Simulation summary

r²SCAN+rVV10 predicts that InScN2 (space group P-6m2) has an energy relative to the P-3m1 order with 50% unlike pairs of 27.74 meV/atom.